Calculated properties

Crystal	Theory	Remark	Result
ErAu2 on AlGaN2(0001)	DFT-r2SCAN	-	areal energy density of the interface 1.15 J m⁻²
β-Ta2N(0001) contact on cubic SiC2N4(111)	r²SCAN+rVV10 with HSE06 band edges	this method failed a lab check: a barrier's change between two metals on one substrate	ΦBn 3.28 eV; ΦBp 2.29 eV
P-3m1 Sb2Te(0001) on Fm-3m Rb2TeCl6(111)	r²SCAN+rVV10	-	shortest nearest-neighbor distance across the interface 3.69 Å; dipole potential step across the interface 0.14 eV
F-43m CdSe(110) on P-4m2 CdZnTe2(112) [zincblende (110)]	r²SCAN+rVV10 with dielectric-dependent hybrid r²SCAN band edges	not checked against measurements	valence band discontinuity ΔEv (positive if higher in the film) -0.91 eV; conduction band discontinuity ΔEc (positive if higher in the film) -0.96 eV
Sc3CoC4/β-Ga2O3(100)	r²SCAN with HSE06 band edges	this method failed its lab check	ΦBn 0.04 eV; ΦBp 4.15 eV
Pca21 HfO2(110) on Fm-3m GeTe(110)	r²SCAN+rVV10 with HSE06 band edges	-	valence band discontinuity ΔEv (positive if higher in the film) -3.71 eV; conduction band discontinuity ΔEc (positive if higher in the film) 2.05 eV
BiAlO3/CaHf0.25Ti0.75O3 on BiAlO3(001)	a dielectric-dependent hybrid + spin-orbit coupling	-	valence band discontinuity ΔEv (positive if higher in the first layer) 1.041 eV; theoretical bandgap of the first layer 2.973 eV; theoretical bandgap of the second layer 4.099 eV
Ti(0001) on zircon-structured YPO4(100)	r²SCAN+rVV10 with HSE06 band edges	-	ΦBn 2.94 eV